## Sr2NiPtO6 [P-3m1], with the lattice vectors of Ba2NiPtO6
r²SCAN results
harmonic mean of the directional hole effective masses: 2.876 m_e

## KNaCdSnS4 [I-4], under +2.25% shear between [100] and [001]
GGA-PBEsol results
harmonic mean of the directional hole effective masses: 0.837 m_e
strain energy: 0.507 meV/atom
shear component of the stress tensor: 0.274 GPa

## Rb2KAu3Bi2 [R-3m]
MS0 results
harmonic mean of the directional hole effective masses: 0.414 m_e

## Ga2ScAlO6 [C2/m]
WC results
harmonic mean of the directional hole effective masses: 1.095 m_e

## ZnAl4As4S [R3m]
r²SCAN results
harmonic mean of the directional hole effective masses: 0.338 m_e

## Ba4AsTe2Br [I4/mmm]
MS-B86bl results
harmonic mean of the directional hole effective masses: 0.595 m_e

## ordered PbHf0.5Zr0.5O3 [Fm-3m]
MS1 results
remark: doubtful
harmonic mean of the directional hole effective masses: 0.740 m_e

## TlBr2I [P63/mmc]
MVS results
harmonic mean of the directional hole effective masses: 1.665 m_e